compound & case & method & remark & ¹⁷O quadrupole coupling C_Q (eQV_zz/h) [MHz] \\
\hline
InGaZnO4 (amorphous, low density, 5.24 g/cm³) & O atom (bonded to 3 In and 1 Ga; 2.35 Å from the defect) at an O vacancy (charge +2; the missing O was bonded to 1 In and 2 Ga; nearest metals Ga at 1.9 Å, Ga at 2.2 Å, In at 2.7 Å, Ga at 3.2 Å and Zn at 3.5 Å) & LAK on r2SCAN geometries & such values missed their lab check; a learned potential made the glass & 3.15 \\